Simulation summary

silver zinc gallium selenide AgZnGaSe3 in Cm by r²SCAN+rVV10 → K_0 63 GPa